rVV10 predicts that Sb2SnSe5 [P1] has a bulk modulus of 14 GPa. PBEsol gives InGa$_{6}$P$_{7}$ [R3m] (pressurized to 6 GPa) (remark: doubtful) a static dielectric constant of 12. r²SCAN predicts that MoS3 [Imma] (+2% biaxial strain in the (001) plane, other dimensions held) has a D(E) averaged from about 0.2 eV below to about 0.2 eV above E$_{F}$ of 0.652 states/eV per atom, a strain energy of 11.85 meV per atom and a mean in-plane normal stress in the tension-positive convention of 4.803 GPa. GFN1-xTB (tight binding) gives Ga$_{4}$N$_{3}$Sb [P3m1] (cell parameters taken from Ga$_{4}$N$_{3}$As) a frequency of the lowest Γ-point optical mode (negative values denote imaginary frequencies) of -33.51 1/cm. PBEsol gives Hf2CrIn [P4/mmm] (+0.8% uniaxial strain along [100]) (remark: doubtful: differences from other cells or methods may come from unequal k-meshes, smearings or other settings) a frequency of the lowest Γ-point optical mode (negative values denote imaginary frequencies) of 84.79 1/cm. r²SCAN predicts that HfIr2 [Cmmm] (remark: without LO-TO splitting) has a highest phonon wavenumber at q = 0 (without LO–TO splitting) of 184 1/cm. MS0 predicts that iridium [R-3m] has a D(E) averaged from about 0.2 eV below to about 0.2 eV above E$_{F}$ of 0.972 states/eV per atom and an average v$_{F}$ of 5.777 10⁵ m/s. r²SCAN predicts that NaK$_{3}$S$_{2}$ [P-4m2] has an electron effective mass of 0.36 m0.